Computed values

With r2SCAN+rVV10, we obtain for the reaction C3H9Si* → CH3* + C2H6Si* at a full inhibitor layer of (diethylamino)trimethylsilane (bound by SiMe3(NEt2) → C4H10N* + SiC3H9*; 1.3 per nm²) on clean Mo(110) surface (in-plane cell area 1.54 nm²) a Si-C distance at the transition state (a bond that the reaction breaks) of 2.30 Å, a lower bound on the transition state's imaginary frequency of 263 cm-1 and a zero-point correction to the activation barrier of -0.04 eV.